Calculated properties

With transition-state theory on HSE06-D3(BJ)//r2SCAN+rVV10, we obtain for the reaction W(CO)6 → W(CO)5* + CO (neutral ligand's displacement) on hydroxylated α-cristobalite SiO2(101) with 4.9 single silanols per nm² (slab model with a 1.63 nm² lateral cell) (remark: not checked against measurements) a base-10 logarithm of the per-site rate (s⁻¹, per free site) of barrier crossing from the gas at 1 Torr and 100 °C of -12.1, a base-10 logarithm of the per-site rate (s⁻¹, per free site) of barrier crossing from the gas at 1 Torr and 200 °C of -9.4, a base-10 logarithm of the per-site rate (s⁻¹, per free site) of barrier crossing from the gas at 1 Torr and 300 °C of -7.6, a base-10 logarithm of the per-site rate (s⁻¹, per free site) of barrier crossing from the gas at 1 Torr and 400 °C of -6.3, a log₁₀ of the first-order rate constant for reaction from the adsorbed state, in s⁻¹, at 100 °C of -7.6 and a log₁₀ of the first-order rate constant for reaction from the adsorbed state, in s⁻¹, at 200 °C of -3.3.

With transition-state theory on RPBE//r2SCAN+rVV10, we obtain for the reaction SiCl4(g) + H* → SiCl3* + HCl(g) (exchange with a surface group; the two bonds swap partners) at a surface Si atom that is rebonded to a step on H-covered Si(001)-2×1 with rebonded SB steps (4.73 nm² cell) (remark: not checked against measurements; a lower path may exist) a base-10 logarithm of the per-site rate (s⁻¹, per free site) of barrier crossing from the gas at 1 Torr and 400 °C of -16.6, a base-10 logarithm of the per-site rate (s⁻¹, per free site) of barrier crossing from the gas at 1 Torr and 600 °C of -12.1, a base-10 logarithm of the per-site rate (s⁻¹, per free site) of barrier crossing from the gas at 1 Torr and 800 °C of -9.2 and a base-10 logarithm of the per-site rate (s⁻¹, per free site) of barrier crossing from the gas at 1 Torr and 1000 °C of -7.2.